| compound | system | theory | remark | result |
|---|---|---|---|---|
| substitutional In at the Co site 3.0 Å below the Co/Si-terminated CoSi(100) surface | - | RPBE on rescaled rev-vdW-DF2 geometries | the same calculation in rev-vdW-DF2 missed its lab check on pure metals; the clean slab may be magnetic; metastable, as a structure with a displaced host atom lies over 1 eV lower | E_f(In_Co) vs. InH3(g) − 3/2 H2(g) and FM solid Co 1.98 eV |
| Ti in place of one Cu atom 3.7 Å below the Cu(110) surface | - | RPBE on rescaled rev-vdW-DF2 geometries | the same calculation in rev-vdW-DF2 missed its lab check on pure metals | substitution energy of Ti for Cu relative to bulk Ti and bulk Cu 0.26 eV |
| single Mg-for-Si substitution 0.6 Å beneath the terminating Ni layer of δ-Ni2Si(100) | indexed with b < a < c | rev-vdW-DF2 | this method missed its lab check on pure metals; the clean slab may be magnetic | substitution energy of Mg for Si relative to bulk Mg and bulk Si 1.30 eV |
| substitutional Ni at the Al site 2.1 Å below the Al/Co-terminated CoAl(110) surface | - | BEEF-vdW on rescaled rev-vdW-DF2 geometries | the same calculation in rev-vdW-DF2 missed its lab check on pure metals; magnetic, but relaxed without spin | substitution energy relative to bulk Al and ferromagnetic bulk Ni 1.69 eV; segregation energy E_seg with respect to the same type of site at a depth of 4.1 Å (negative if this site is favoured) -0.09 eV |
| Ir(111) with one Ir atom 4.4 Å below the surface replaced by Ru | - | BEEF-vdW on rescaled rev-vdW-DF2 geometries | the same calculation in rev-vdW-DF2 missed its lab check on pure metals | substitution energy of Ru for Ir relative to bulk Ru and bulk Ir -0.16 eV |
| (111) face of rhodium with one copper atom incorporated substitutionally in its first atomic layer | - | RPBE on rescaled rev-vdW-DF2 geometries | the same calculation in rev-vdW-DF2 missed its lab check on pure metals | substitution energy of Cu for Rh relative to bulk Cu and bulk Rh -0.04 eV; segregation energy E_seg with respect to the same type of site at a depth of 4.3 Å (negative if this site is favoured) -0.49 eV |
| N substituting for one Si atom in the topmost atomic layer of Si-terminated C54 TiSi2(111) | nitrogen atom shifts off its nominal site on relaxing, crystal axes a < b < c | r2SCAN+rVV10 on rescaled rev-vdW-DF2 geometries | the same calculation in rev-vdW-DF2 missed its lab check on pure metals; the clean surface is partly reconstructed | energy change on replacing one silicon atom with nitrogen drawn from gaseous NH3 less 3/2 H2, the removed atom going to solid silicon 0.48 eV |
| Ru(10-10) with one Ru atom 0.7 Å below the surface replaced by Ti | - | r2SCAN+rVV10 on rescaled rev-vdW-DF2 geometries | the same calculation in rev-vdW-DF2 missed its lab check on pure metals | substitution energy of Ti for Ru relative to bulk Ti and bulk Ru -1.68 eV; segregation energy E_seg with respect to the same type of site at a depth of 4.6 Å (negative if this site is favoured) -0.52 eV |
| (111) face of molybdenum with one tungsten atom incorporated substitutionally in its first atomic layer | - | RPBE on rescaled rev-vdW-DF2 geometries | the same calculation in rev-vdW-DF2 missed its lab check on pure metals | substitution energy of W for Mo relative to bulk W and bulk Mo 0.43 eV; segregation energy E_seg with respect to the same type of site at a depth of 5.2 Å (negative if this site is favoured) 0.41 eV |
| Pt in place of one Si atom 4.5 Å below the Si-terminated hexagonal MoSi2(10-11) surface | - | RPBE on rescaled rev-vdW-DF2 geometries | the same calculation in rev-vdW-DF2 missed its lab check on pure metals | substitution energy of Pt for Si relative to bulk Pt and bulk Si 1.26 eV |
| Au substituting for Ti in amorphous Ti42C17N41 | averaged over sites | RPBE on r2SCAN geometries | not checked against measurements; a learned potential made the glass | E_f of the substitutional defect relative to bulk Au and bulk Ti 4.95 eV |
| Al in place of one Ni atom 5.0 Å below the Ni/Si-terminated NiSi(010) surface | axes b < a < c | BEEF-vdW on rescaled rev-vdW-DF2 geometries | the same calculation in rev-vdW-DF2 missed its lab check on pure metals | E_f(Al_Ni) vs. solid Al and FM bulk Ni 1.87 eV |